crystal, space group, method, remark, hole effective mass mh* harmonically averaged over directions [m0]
Ba2CaTi3O9, P4/mmm, DFT-PBE, doubtful, 1.199